Simulation summary

[PBEsol at r²SCAN's lattice] bixbyite In2O3 (Ia-3), C on O's site next to Ga on In's site, charge +2, C1 symmetry, local vibrational mode: the highest of 3 found about its light atoms, an asymmetric O-C-O stretch (remark: its lab check passed, but had no case like this): harmonic wavenumber = 1444 cm-1
[r²SCAN+rVV10] 4H-SiC(0001) slab with one OH adsorbed on every first-layer Si atom, band of the bend of OH bonded to Si (mixed with the Si-O stretch of OH bonded to Si; motion of the slab's own bonds; 7 modes per cell) at the reacting site after the step O-H* + HfCl4 → O-HfCl3* + HCl, 1.0 nm² cell (remark: an idealized termination; the product may have lower forms): harmonic wavenumber (intensity-weighted mean) = 983 cm-1, harmonic wavenumber with D in place of H = 731 cm-1
[rev-vdW-DF2] Si(111), with one H on each top Si atom, band of the skeletal bend at Mo bonded to Cl, two O and Si (mixed with the motion of the slab's own bonds; one mode per cell) at the reacting site after the step Si-H* + MoO2Cl2 → Si-MoO2Cl* + HCl, 1.2 nm² cell (remark: the product may have lower forms; less sure, as it couples to atoms that were held): harmonic wavenumber = 308 cm-1
[r²SCAN+rVV10] α-cristobalite SiO2(101) surface with 4.9 single silanol groups per nm², gain peak (mostly the C-O stretch of CO bonded to Mo; the 4th highest in wavenumber of 4 such) in the infrared difference spectrum (after less before, reacting groups only, field normal to the surface, 20 cm-1 line width) of the step Mo(CO)6 → Mo(CO)5* + CO, 1.6 nm² cell (remark: such values missed their lab check in r2SCAN+rVV10; the product may have lower forms): harmonic wavenumber = 1974 cm-1
[RPBE at r²SCAN's lattice] hexagonal La2O3 (#164), Si(La)–N(O), charge +2, at a 4-fold site of O, C1 symmetry, local vibrational mode: the 3rd highest of 5 (remark: its lab check passed, but had no case like this): harmonic wavenumber = 774 cm-1
[DFT-r2SCAN] wurtzite GaN (P63mc), P on N's site next to interstitial F, charge -1, Cs symmetry, local vibrational mode: the 8th highest of 9, in a phonon gap (remark: its lab check passed, but had no case like this; the structure may be metastable in r2SCAN): harmonic wavenumber = 418 cm-1
[rev-vdW-DF2] clean Mo(110), band of the symmetric Mo-C stretch of CH bonded to two C and two Mo (mixed with the Mo-C stretch of CH bonded to two C and Mo; skeletal bend at CH bonded to two C and two Mo; one mode per cell) at the reacting site after the step RuCp2 → Ru(C5H5)* + C5H5*, 1.1 nm² cell (remark: such values missed their lab check in r2SCAN+rVV10; the product may have lower forms): harmonic wavenumber = 347 cm-1
[DFT-r2SCAN] tungstenite (WS2) (#194), point defect N(S), 2H polytype, at the measured lattice, charge 0, C3v symmetry, local vibrational mode: the highest of 3: harmonic wavenumber = 615 cm-1, harmonic wavenumber (¹⁵N in place of ¹⁴N at the defect's N) = 596 cm-1
[r²SCAN+rVV10] a-HfO2 (6.7 OH/nm²), gain peak (mostly the umbrella of CH3 bonded to Si) in the infrared difference spectrum (after less before, reacting groups only, field normal to the surface, 20 cm-1 line width) of the step O-H* + SiMe3(NMe2) → O-SiMe3* + HNMe2, 1.2 nm² cell (remark: such values missed their lab check in r2SCAN+rVV10; one small patch, and a learned potential made the glass; the product may have lower forms): harmonic wavenumber = 1269 cm-1
[RPBE at r²SCAN's lattice] GaAs, S(As)–N(As), charge +1, Cs symmetry, local vibrational mode: the 3rd highest of 3 (remark: the cell may be too small): harmonic wavenumber (64-site cell, one k-point) = 425 cm-1
[RPBE at r²SCAN's lattice] cubic Y2O3 (Ia-3), Al on Y's site next to N on O's site, charge -1, C1 symmetry, local vibrational mode: the only one found about its light atoms (remark: its lab check passed, but had no case like this; may lie within the host's longitudinal optical band): harmonic wavenumber = 641 cm-1
[rev-vdW-DF2] β-Si3N4(0001) with 6.0 NH2 and 6.0 NH per nm², band of the N-H stretch of weakly hydrogen-bonded NH2 bonded to Hf and Si (the lower in wavenumber of 2 such; one mode per cell) at the reacting site after the step N-H* + HfI4 → N-HfI3* + HI, 1.5 nm² cell (remark: such values missed their lab check in r2SCAN+rVV10; the product may have lower forms): harmonic wavenumber = 3161 cm-1
[PBEsol at r²SCAN's lattice] monoclinic ZrO2 (P21/c), Li on Zr's site, charge -1, C1 symmetry, local vibrational mode: the only one, mainly a stretch of O-O (remark: its lab check passed, but had no case like this): harmonic wavenumber = 871 cm-1
[PBEsol at r²SCAN's lattice] ordered Hf0.5Zr0.5O2 (#7), V(O)–Si(Hf), polar orthorhombic phase, Hf and Zr in alternate (001) planes, charge +2, at a 3-fold site of O, C1 symmetry, local vibrational mode: the highest of 2, mainly a stretch of O-Si (remark: its lab check passed, but had no case like this): harmonic wavenumber = 806 cm-1
[DFT-HSE06] Ge, O(i)–F(i), at the measured lattice, charge +1, Cs symmetry, local vibrational mode: the 2nd highest of 4: harmonic wavenumber (64-site cell, one k-point) = 550 cm-1
[rev-vdW-DF2] a-InGaZnO4 (6.9 OH/nm²), band of the bend of CH bonded to two C and O (mixed with the umbrella of CH3 bonded to C; 2 modes per cell) at the reacting site before the step O-AlMe(OiPr)* + H2O → O-Al(OH)(OiPr)* + CH4 (earlier: AlMe2(OiPr) monomer binds at O-H and loses Me as CH4), 1.2 nm² cell (remark: such values missed their lab check in r2SCAN+rVV10; one small patch, and a learned potential made the glass): harmonic wavenumber (intensity-weighted mean) = 1331 cm-1